r2SCAN+rVV10 run on (110) face of GaP, otherwise bare, reaction AsH3(g) + CH3* → AsH2* + CH4(g) (exchange with a surface group; the molecule's H atom bonds to the surface group's C atom, and the rest of the molecule stays on the surface) at a surface Ga atom, an adjacent P capped with H, A_cell = 1.25 nm² (remark: charges from the smooth valence density) finished: transition-state Bader charge of the reacting gallium atom = 0.98 e, transition-state Bader charge of the reacting carbon atom = -0.52 e, transition-state Bader charge of the reacting arsenic atom = 0.30 e, transition-state Bader charge of the reacting hydrogen atom = 0.18 e
r2SCAN+rVV10 run on otherwise clean GaSb(110), reaction SH* → S* + H* (decomposition of an adsorbed fragment; the group's H moves to a surface Sb atom that is three or more bonds from its site, and its S atom bonds to a surface Sb atom that is bonded to its site) at two bonded surface atoms (Ga-SH and Sb-H), 1.58 nm² cell finished: transition-state Bader charge of the reacting Ga atom = 0.65 e, transition-state Bader charge of the reacting S atom = -0.87 e, transition-state Bader charge of the reacting H atom = -0.22 e